a shorted capacitor of wurtzite Zn0.67Mg0.33O (0001) between N-ended ZrN(111) electrodes, 8 cation planes thick, ordered alloy with zigzag chains of the rarer cation, rock-salt ZrN strained to fit the film, abrupt single-domain model, at the interface that the polarization points toward by r2SCAN+rVV10 (remark: not checked against measurements; an electrode reconstructed) => areal density of contacts from the film's Zn to the electrode's N 7.3 per nm², shortest length of contacts from the film's Zn to the electrode's N 2.02 Å, mean length of contacts from the film's Zn to the electrode's N 2.02 Å, areal density of contacts from the film's Mg to the electrode's N 3.7 per nm², shortest length of contacts from the film's Mg to the electrode's N 2.09 Å, mean length of contacts from the film's Mg to the electrode's N 2.09 Å